r2SCAN meta-GGA predicts that an O atom (bonded to 2 In, 1 Ga and 1 Zn at 1.89 to 2.30 Å) in amorphous In-Ga-Zn oxide (In:Ga:Zn = 2:1:3) (defect-free, quenched sample 6) (remark: such values missed their lab check; a learned potential made the glass) has an oxygen-17 quadrupolar coupling C_Q of -1.99 MHz and an electric-field-gradient (EFG) asymmetry η of 0.71.